Calculated properties

* SmOsGe$_3$ in I4mm, #107: r²SCAN volume 19.8 Å³ per atom
* HfV$_2$Rh$_9$ in P$\bar{3}$m1, #164, biaxially strained by +0.8% in the (0001) plane: GGA-PBEsol lowest optical phonon at the zone centre (negative if imaginary) 91.90 cm⁻¹
* Ca3AlAsO3 in P63/mmc: DFT-LDA volume 18.7 Å³ per atom
* LiAlS$_2$ in I$\bar{4}$2d, #122: rSCAN volume 19.8 Å³ per atom